According to DFT (PBEsol), the band of the O-H stretch of hydrogen-bonded OH bonded to Si (the higher in wavenumber of 2 such; one mode per cell) at the reacting site after the step Si-O-H* + HfCl4 → Si-O-HfCl3* + HCl (earlier: SiCl4 binds at O-H and loses Cl as HCl, then H2O replaces the grafted group's Cl with OH, releasing HCl (three times)) on α-cristobalite SiO₂(101) surface with 4.9 single silanol groups per nm² (cell covering 1.6 square nanometres) (remark: such values missed their lab check in r2SCAN+rVV10; the product may have lower forms) has a ν̃_harm of 3244 cm⁻¹.